First-principles data

At the hybrid DFT (HSE06) level, ⅔ N + ⅓ CH3 on the C face of 3C-SiC(111) at +1% strain shows an ionisation potential of 5.61 eV and an electron affinity of 3.45 eV.
At the VASP (HSE06) level, Br/CCH/CH$_3$-terminated Si(111) (θ = 1/3 each, ε = −2%) shows an ionisation potential of 4.33 eV and an electron affinity of 3.38 eV.
According to our DFT code (r2SCAN), Cl/Si(111) has an ionisation potential of 5.88 eV and an electron affinity of 5.12 eV.
At the DFT code (r2SCAN) level, a 2:1 NC:P mixed monolayer on the carbon face of cubic (3C) SiC(111) shows an ionisation potential of 10.1 eV and an electron affinity of 8.37 eV.
According to our DFT code (r2SCAN), ⅓ As + ⅓ CN + ⅓ P on Ge(111) at +0.5% strain has an ionisation potential of 6.81 eV and an electron affinity of 6.57 eV.
At the DFT code (r2SCAN) level, germanium (111) functionalized with a 2:1 mixed monolayer of CF$_3$ and phosphorus shows an ionisation potential of 5.97 eV and an electron affinity of 5.61 eV.
According to hybrid DFT (HSE06), (2/3 ML As + 1/3 ML P)/Ge(111) under an applied strain of +0.7% has an ionisation potential of 5.24 eV and an electron affinity of 4.69 eV.
According to our DFT code (r2SCAN), a 2:1 CN:Sb mixed monolayer on the silicon face of cubic (3C) SiC(111) has an ionisation potential of 9.37 eV and an electron affinity of 7.66 eV.
According to hybrid DFT (HSE06), diamond (111) with mixed Cl/F/H termination (1/3 ML each) under +3% strain has an ionisation potential of 6.83 eV and an electron affinity of 1.70 eV.
At the hybrid DFT (HSE06) level, Si-face 3C-SiC(111) terminated with 2/3 ML CN and 1/3 ML Sb under −0.5% strain shows an ionisation potential of 9.74 eV and an electron affinity of 7.54 eV.
At the hybrid DFT (HSE06) level, ⅔ CN + ⅓ CF3 on Si(111) at −3% strain shows an ionisation potential of 8.49 eV and an electron affinity of 7.74 eV.
At the DFT code (r2SCAN) level, Si-face 3C-SiC(111) terminated with 2/3 F and 1/3 Cl under +2.5% strain shows an ionisation potential of 7.62 eV.
At the VASP (HSE06) level, H/OH/SH-terminated Si(111) (θ = 1/3 each, ε = +2%) shows an ionisation potential of 5.14 eV and an electron affinity of 4.11 eV.
At the DFT code (r2SCAN) level, H/OH-functionalized (111) diamond (H:OH = 2:1, ε = −1.5%) shows an ionisation potential of 3.82 eV and an electron affinity of -0.582 eV.
According to our DFT code (r2SCAN), ⅔ Cl + ⅓ NC on Si(111) at −1% strain has an ionisation potential of 6.82 eV and an electron affinity of 6.16 eV.
At the hybrid DFT (HSE06) level, Si(111) terminated with 1/3 ML each of CH$_3$, Cl and H at +2.5% strain shows an ionisation potential of 5.12 eV and an electron affinity of 4.16 eV.
At the VASP (HSE06) level, C-face 3C-SiC(111) terminated with 2/3 H and 1/3 F under +2% strain shows an ionisation potential of 6.11 eV and an electron affinity of 3.99 eV.
At the hybrid DFT (HSE06) level, (111)-oriented germanium with a mixed monolayer (⅓ SH, ⅔ H) under an applied strain of −1.5% shows an ionisation potential of 4.80 eV and an electron affinity of 4.11 eV.